Simulation summary

## tetradymite-type Sb2SeTe2, titanium substituting for antimony, 3.85% Ti
LDA results
remark: doubtful: the moment doesn't fit the electron count, so bands are partly filled on this k-mesh
net spin moment of the cell: 0.749 μB
largest spin moment on one atom: 0.552 μB

## alpha-trigermanium tetranitride, neutral germanium-site vacancy (site 1 of 2), 28-atom cell
mBJ results
net spin moment of the cell: 4 μB
largest spin moment on one atom: 0.889 μB

## M'-yttrium orthotantalate, neutral tantalum-site vacancy, 24-atom cell
PBE results
net spin moment of the cell: 5 μB

## β-tritin tetranitride in #176, neutral lithium interstitial, 28-atom cell
vdW-DF-C09 results
remark: doubtful
net spin moment of the cell: 0.001 μB
largest spin moment on one atom: 0.000 μB

## normal spinel Zn2SnO4 in Fd-3m, N substituting for O, 12.5% N
BLYP+D3 results
net spin moment of the cell: 1 μB
largest spin moment on one atom: 0.582 μB

## O3-RhNaO2, magnesium substituting for sodium, under -3% of biaxial strain in the (0001) plane, 25% Mg
vdW-DF-cx results
net spin moment of the cell: 1 μB
largest spin moment on one atom: 0.772 μB

## boron subphosphide (B6P) in #166, sulfur substituting for phosphorus, 1 in 4
PBE results
net spin moment of the cell: 0.976 μB
largest spin moment on one atom: 0.259 μB

## ordered Sc0.125Ga0.5Al0.375N in #6, neutral nitrogen-site vacancy (site 1 of 8), 32-atom cell
LDA results
remark: doubtful: the moment doesn't fit the electron count, so bands are partly filled on this k-mesh
net spin moment of the cell: 0.761 μB
largest spin moment on one atom: 0.171 μB